DFT results

Al substituting for Ge (6-fold site) in V10Ge7 in P-31m (14.3% Al) was studied in DFT (PBEsol), where its electronic DOS in a window of about ±0.4 eV centered on the Fermi energy equals 0.774 states/eV per atom.
An antimony substitutional on selenium (SbSe) in Sc4 Se1 Te5 in C2/m (substitution level 1/4) was studied in DFT-LDA, where its electronic DOS in a window of about ±0.4 eV centered on the Fermi energy equals 0.268 states/eV per atom.
C2 N2 Nb1 Ti3 in Cmmm was studied in r²SCAN+SOC, where its electronic DOS in a window of about ±0.4 eV centered on the Fermi energy equals 0.353 states/eV per atom.
A neutral vacant sulfur site (VS) (4-fold site) in In3 S4 in P-1 (supercell size: 35 atoms) was studied in optB88-vdW, where its electronic DOS in a window of about ±0.4 eV centered on the Fermi energy equals 0.164 states/eV per atom.
Within DFT (PBEsol), Ba1 O6 Ru1 Sr1 Ti1 in F-43m (remark: doubtful: two programs disagree under PBEsol) is found to have an electronic DOS in a window of about ±0.4 eV centered on the Fermi energy of 0.308 states/eV per atom and a mixing energy relative to Sr2TiRuO6 and Ba2TiRuO6 in the Fm-3m structure of 5.333 meV atom⁻¹.
Neutral interstitial oxygen (O_{i}) in Pd6 Si4 Sr1 in P-6m2 (supercell size: 33 atoms) was studied in r2SCAN meta-GGA, where its electronic DOS in a window of about ±0.4 eV centered on the Fermi energy equals 0.342 states/eV per atom.
Within r2SCAN meta-GGA, a neutral vacant germanium site (VGe) in Ba3 Ge2 Si2 in Immm (supercell size: 35 atoms) is found to have an electronic DOS in a window of about ±0.4 eV centered on the Fermi energy of 0.539 states/eV per atom.
Within DFT (PBEsol), Sc3GeS2 in P-3m1 is found to have an electronic DOS in a window of about ±0.4 eV centered on the Fermi energy of 0.474 states/eV per atom.
Ti2In5 in P4/mbm was studied in HSE06 hybrid DFT, where its electronic DOS in a window of about ±0.4 eV centered on the Fermi energy equals 0.485 states/eV per atom.
A silver substitutional on magnesium (AgMg) in Ca1 Ir1 Mg2 in Cmcm (substitution level 1/16) was studied in optB88-vdW, where its electronic DOS in a window of about ±0.4 eV centered on the Fermi energy equals 0.420 states/eV per atom.
A copper substitutional on palladium (CuPd) (next to 8 Ag and 4 Pd) in Ag5 Pd4 in C2/m (substitution level 1/16) was studied in HSE06 hybrid DFT, where its electronic DOS in a window of about ±0.4 eV centered on the Fermi energy equals 0.226 states/eV per atom.
Ir1 Sb1 Zr1 in P-42m was studied in vdW-DF3-opt2, where its electronic DOS in a window of about ±0.4 eV centered on the Fermi energy equals 0.361 states/eV per atom.
A manganese substitutional on copper (MnCu) in Ag1 Cu4 Gd1 in F-43m (substitution level 1/16) was studied in r2SCAN meta-GGA, where its electronic DOS in a window of about ±0.4 eV centered on the Fermi energy equals 0.440 states/eV per atom, its DOS spin polarization near EF equals -5.53 %, its total magnetic moment per cell equals 33.16 Bohr magnetons and its highest spin magnetic moment among all atomic sites equals 6.848 Bohr magnetons.
A neutral Si vacancy (site 3 of 3) in ZrCoSi3 in Cmmm (50-atom cell) was studied in HSE06 hybrid DFT, where its electronic DOS in a window of about ±0.4 eV centered on the Fermi energy equals 0.267 states/eV per atom.
Within r²SCAN+SOC, a sulfur substitutional on arsenic (SAs) in Ag4 As2 Ba1 in P42/mnm (substitution level 1/8) is found to have an electronic DOS in a window of about ±0.4 eV centered on the Fermi energy of 0.199 states/eV per atom.
Nb1 Pt1 S4 in P2/m was studied in GFN1-xTB (tight binding), where its electronic DOS in a window of about ±0.4 eV centered on the Fermi energy equals 0.909 states/eV per atom.